Simulation summary

CoNiSi2 (space group P21), (001) surface, 4.5 Å film by PBE => computed electronic band gap 0.00 eV